Calculated properties

diamond cubic silicon, $\mathrm{V_{Si}}$-$\mathrm{Al_{Si}}$ pair, -2 charge state, S = 1/2, approximate C2h symmetry | r2SCAN on HSE06 geometries | integrated spin density summed over all Al sites: 0.01 electrons | integrated spin density summed over all Si sites: 0.99 electrons
alpha-alumina (R$\bar{3}$c, rhombohedral), $\mathrm{V_{Al}}$-$\mathrm{Si_{Al}}$ pair, charge state 0, total spin 1, approximate point group C1 | HSE | integrated spin density summed over all Al sites: -0.03 electrons | integrated spin density summed over all O sites: 2.03 electrons | integrated spin density summed over all Si sites: 0.00 electrons
4H-silicon carbide, $\mathrm{V_{C}}$-$\mathrm{Al_{Si}}$ pair, 4H host, C-sublattice h site and Si-sublattice k site, 0 charge state, spin-1/2, near-Cs symmetry | PBEsol on HSE06 geometries | integrated spin density summed over all Al sites: 0.03 electrons | integrated spin density summed over all C sites: 0.28 electrons | integrated spin density summed over all Si sites: 0.69 electrons
wurtzite aluminum nitride, point defect $\mathrm{O_{i}}$, -1 charge state, S = 1/2, symmetry close to Cs | DD-PBE0 on HSE06 geometries (remark: this charge is never the stable one) | integrated spin density summed over all Al sites: 0.03 electrons | integrated spin density summed over all N sites: 0.73 electrons | integrated spin density summed over all O sites: 0.24 electrons